{"formula": "PtPd2Te6", "sg": "P-3m1", "case": "neutral Pt vacancy, 36-atom cell, from the pure elements", "xc": "MACE-MPA-0 (machine-learned potential)", "energy of formation [eV]": 1.8}
{"formula": "GaAl6N3P4", "sg": "R3m", "case": "neutral V_Al (site 1 of 6), 42-atom supercell, elemental reference states", "xc": "GGA-PBEsol", "energy of formation [eV]": 3.7}
{"formula": "Ta5Mo3", "sg": "P4/mmm", "case": "neutral Ta vacancy (site 3 of 3), 32-atom cell, Mo-rich", "xc": "rMS-RPBEl", "remark": "doubtful: it includes the strain energy of another functional's geometry", "energy of formation [eV]": 4.1}
{"formula": "Mg2LaCo9", "sg": "C2/m", "case": "neutral V_Co (12-fold site), 36-atom supercell, elemental reference states", "xc": "r²SCAN", "energy of formation [eV]": -0.3}
{"formula": "beta-cristobalite SiO2", "sg": "I-42d", "case": "neutral V_Si, O-rich environment, 24 atoms per supercell", "xc": "GGA-PBEsol", "energy of formation [eV]": 8.0}
{"formula": "YScIrNi", "sg": "F-43m", "case": "neutral Ni_Ir, 32-atom supercell, elemental reference states", "xc": "r²SCAN+rVV10", "energy of formation [eV]": 1.3}
{"formula": "Fe2Si3", "sg": "P-3m1", "case": "neutral V_Si (11-fold site), Si-rich environment, 30 atoms per supercell", "xc": "HSE", "remark": "doubtful: it includes the strain energy of another functional's geometry", "energy of formation [eV]": 3.0}
{"formula": "Y3Ag2Si4", "sg": "C2/m", "case": "neutral Si interstitial, 27-atom cell, from the pure elements", "xc": "HSE", "remark": "doubtful: it includes the strain energy of another functional's geometry", "energy of formation [eV]": 1.5}
{"formula": "PdNiCu", "sg": "I4mm", "case": "neutral Cu_Ni, 27-atom supercell, elemental reference states", "xc": "PET-OMat-S (machine-learned potential)", "energy of formation [eV]": -0.3}
{"formula": "ordered In0.5Ga0.5S0.25Te0.75", "sg": "R3m", "case": "neutral Te_In (next to 3 S and 3 Te), 32-atom supercell, elemental reference states", "xc": "GGA-PBEsol", "remark": "doubtful", "energy of formation [eV]": 0.9}
{"formula": "TiRuZn", "sg": "I4mm", "case": "neutral V_Ru, 27-atom supercell, elemental reference states", "xc": "TM", "remark": "doubtful: it includes the strain energy of another functional's geometry", "energy of formation [eV]": 2.5}
{"formula": "Hf3IrAu2Al3", "sg": "P31m", "case": "neutral Au vacancy, 27-atom cell, from the pure elements", "xc": "vdW-DF3-opt2", "remark": "doubtful: it includes the strain energy of another functional's geometry", "energy of formation [eV]": 3.2}